First-principles data

| crystal | space group | functional | remark | maximum zone-center phonon frequency (no LO-TO splitting) [cm⁻¹] |
|---|---|---|---|---|
| HgZnSe2 | P3m1 | Stillinger-Weber (force field) | without LO-TO splitting | 321 |